Calculated properties

monoclinic magnesium aluminum tantalum nitride Mg<sub>2</sub>AlTaN<sub>4</sub> (Pc) / HSE / calculated band gap 4.7 eV
MgIn2Se3 (P3m1) / r²SCAN / density 4.62 g/cm³ / cohesive energy 3.20 eV/atom
Sm2GeO5 (P21/c) / r²SCAN / density 6.75 g/cm³ / energy above competing phases -13 meV/atom
hexagonal PtB (platinum monoboride) (P6<sub>3</sub>/mmc), (20-21) surface / r²SCAN / surface energy 0.5 J/m²
monoclinic W<sub>2</sub>V<sub>2</sub>BiErO<sub>12</sub> (P2<sub>1</sub>) / r2SCAN+U / formation energy -2.5 eV per atom
cubic Mg<sub>6</sub>P<sub>3</sub>N (Ia-3) / r²SCAN / net magnetic moment 0.0 μB per atom
hexagonal titanium aluminum boride Ti<sub>4</sub>Al<sub>7</sub>B<sub>24</sub> (P6mm) / r²SCAN / bulk modulus 210 GPa
monoclinic lead magnesium selenide Pb<sub>4</sub>MgSe<sub>5</sub> (C2/m) / r2SCAN+rVV10 / volume 27 Å³ per atom